First-principles data

crystal	case	functional	remark	shortest bond length Ga-O [Å]	longest bond length Ga-O [Å]
clean (010) surface of β-Ga₂O₃	surface Ga atom (bonded to 4 O; 1.8 Å below the adsorbate-free surface's top heavy atom) beside reacted Si2Cl6 (split into Cl4Si2 (on O) and 2 × Cl (on Ga)), adsorbed at a surface density of 0.73 × 10¹⁴ per cm²	r2SCAN+rVV10	the surface is metastable, as it has a lower form; other products may be lower	1.85	2.00